## Li$_{2}$CdIn (No. 216)
AM05 results
V/N: 18.3 A^3/atom

## LaMg$_{2}$Cu$_{2}$ (No. 139)
HSE06 results
V/N: 21.7 A^3/atom

## Ti4NiAg (Cmmm)
SevenNet-0 (machine-learned potential) results
V/N: 16.2 A^3/atom

## Al5P4As (I-4m2), -3.6% uniaxial strain along [100]
PET-OMAD-S (machine-learned potential) results
V/N: 20.6 A^3/atom